Compound & Space group & Case & Method & Remark & Result & experimental value \\
\hline
Ba2Zn2Pb & C2/c & - & r2SCAN meta-GGA & - & bulk modulus 29 GPa & - \\
CoPt$_3$Ni$_4$ & C2/m & - & EAM (force field) & without LO-TO splitting & highest zone-center phonon frequency 282 cm⁻¹ & - \\
NbWRuCu$_5$ & Pmm2 & - & MACE-MPA-0 (machine-learned potential) & - & lowest optical phonon at the zone centre (negative if imaginary) 90.14 cm⁻¹ & - \\
Sn$_3$GeTe$_4$ & Fmmm & - & DFT (PBEsol) & - & theoretical band gap 0.00 eV & - \\
LaPtSi2 & Cmcm & - & HSE12s & - & theoretical band gap 0.00 eV & - \\
Ba$_2$Pt$_4$CuGe$_3$ & P-4m2 & - & PET-MAD-S 1.6 (machine-learned potential) & - & shear modulus (Hill average) 29.42 GPa; Young's modulus (Hill average) 80.14 GPa; elastic constant C11 152.2 GPa; elastic constant C12 51.59 GPa; elastic constant C13 84.17 GPa; elastic constant C33 127.9 GPa & - \\
GaAl$_5$P$_4$Sb$_2$ & Cm & - & rSCAN & - & mean electron effective mass 0.35 electron masses & - \\
Ir$_2$AgCu$_3$Al$_2$ & R3m & +2% isotropic strain within the (0001) plane & DFT (PBEsol) & - & density of states within about 0.2 eV of the Fermi level 0.441 states/eV per atom; energy relative to the unstrained cell 12.06 meV/atom; mean in-plane stress, positive in tension 7.300 GPa & - \\
Hg4SSe2Te & R3m & +0.75% biaxial strain in the (10-10) plane & Stillinger-Weber (force field) & - & energy relative to the unstrained cell 0.730 meV/atom; mean in-plane stress, positive in tension 0.544 GPa & - \\
hexagonal close-packed Ar & - & - & rVV10 & - & bulk modulus 5 GPa & Ar (solid, Fm-3m): bulk modulus = 2.7 GPa (temperature above 0 K) \\
Na2TlNbO4 & I-42m & +2% biaxial strain in the (110) plane, other dimensions held & r2SCAN meta-GGA & - & mean electron effective mass 0.67 electron masses & - \\
Ag$_4$CuAuV$_2$Te$_8$ & I-4m2 & - & LAK & doubtful: it includes the strain energy of another functional's geometry & formation energy -0.22 eV per atom & - \\
Ni$_4$Au$_2$CuAgPb$_8$ & C2/m & - & HSE06 hybrid DFT & - & density of states within about 0.4 eV of the Fermi level 0.440 states/eV per atom & - \\
CTe$_2$ & P4$_2$/mnm & at a pressure of 1 GPa & r2SCAN+D3(BJ) & - & theoretical band gap 0.46 eV & - \\
HgTe & F-43m & - & DFT-LDA & - & longitudinal speed of sound in a polycrystal 2.880 km/s; transverse speed of sound in a polycrystal 1.366 km/s; elastic Debye temperature 141.8 K & longitudinal speed of sound = 2.76 km/s (298 K), Debye temperature = 141.5 K \\
CO$_2$ phase III & - & at a pressure of 2 GPa & BEEF-vdW & - & hole mass (harmonic mean over directions) 2.971 m_e & - \\
La$_8$P$_3$NS$_3$ & R-3m & - & PET-OMat-S (machine-learned potential) & - & elastic constant C44 55.09 GPa; Poisson's ratio (Hill average) 0.239; longitudinal speed of sound in a polycrystal 4.865 km/s; transverse speed of sound in a polycrystal 2.848 km/s; elastic Debye temperature 312.4 K & - \\
Sc$_2$In$_2$AlN$_5$ & R3m & - & PET-OMAD-S (machine-learned potential) & - & lowest optical phonon at the zone centre (negative if imaginary) 91.44 cm⁻¹ & - \\
Ru$_4$CoNi$_3$ & Imm2 & at a pressure of 5 GPa & DFT (PBEsol) & - & lattice constant a 2.601 Å; lattice constant b 16.12 Å; lattice constant c 4.503 Å; density 11.24 g/cm³; mean distance to the nearest neighbour 2.502 Å; shortest distance from Ru to its first shell of neighbours 2.492 Å & - \\
TlSeS & P2$_1$/c & - & rev-vdW-DF2 & doubtful: the cell's symmetry or starting geometry may have kept it from a lower structure & mean electron effective mass 0.74 electron masses & - \\
TiRhCoGe & R3m & -1.6% biaxial strain in the (0001) plane & DFT (PBEsol) & - & largest spin moment on one atom 1.126 μB; mean in-plane stress, positive in tension -5.969 GPa & - \\
Pb$_3$Zn$_2$STe$_4$ & R3m & at a pressure of 3 GPa & r2SCAN meta-GGA & - & volume 27.3 Å³ per atom & - \\
Ni3AuCu2Sn2 & Amm2 & - & SevenNet-l3i5 (machine-learned potential) & - & bulk modulus 130 GPa & - \\
B$_6$N$_5$Sb & Cm & - & DFT (PBEsol) & - & density of states within about 0.4 eV of the Fermi level 0.153 states/eV per atom & - \\